First-principles data

Task: estimate the MVS result for monoclinic HgNa2Cl2Br2 (space group C2).
Answer: CBM effective mass 0.52 m_e

Q: What does rVV10 give for HfSn3S7Se (space group P3m1)?
A: The CBM effective mass is 0.49 m_e.

Task: estimate the r2SCAN+SOC result for hexagonal LuFrSe2 (space group P63/mmc).
Answer: CBM effective mass 0.44 m_e

Q: What does WC give for rhombohedral AlGa2ScO6 (space group R-3)?
A: The CBM effective mass is 0.40 m_e.

Q: What does mTASK give for tetragonal ZnMgGeSe4 (space group I-4)?
A: The CBM effective mass is 0.95 m_e.

Task: estimate the BEEF-vdW result for trigonal Tl4Rb3KS4 (space group P3m1).
Answer: CBM effective mass 0.39 m_e

Task: estimate the r2SCAN meta-GGA result for orthorhombic Sn3Rh3Zr3LiNa2 (space group Imm2) (remark: doubtful).
Answer: CBM effective mass 1.88 m_e

Q: What does HSE06 hybrid DFT give for tetragonal ZnPb3Se4 (space group P4/mmm)?
A: The CBM effective mass is 0.35 m_e.

Q: What does SCAN give for monoclinic AlCdLiTe3 (space group Cm)?
A: The CBM effective mass is 0.20 m_e.

Q: What does r2SCAN meta-GGA give for rhombohedral AlScY2S6 (space group R3)?
A: The CBM effective mass is 1.18 m_e.

Q: What does r2SCAN meta-GGA give for monoclinic NbYO4 (space group P2/c)?
A: The CBM effective mass is 1.99 m_e.

Q: What does optB88-vdW give for hexagonal ZnSnSe2 (space group P63mc)?
A: The CBM effective mass is 0.27 m_e.

Q: What does rVV10 give for trigonal InSiS3 (space group P-31m)?
A: The CBM effective mass is 0.18 m_e.

Q: What does HSE06 hybrid DFT give for orthorhombic Pd4Ba4TeSe3 (space group Imm2)?
A: The CBM effective mass is 0.10 m_e.

Q: What does r2SCAN meta-GGA give for orthorhombic TaCa2RbO5 (space group Immm)?
A: The CBM effective mass is 1.08 m_e.

Q: What does r2SCAN meta-GGA give for Ga2TaNbO8 (space group Cm) (remark: doubtful)?
A: The CBM effective mass is 1.80 m_e.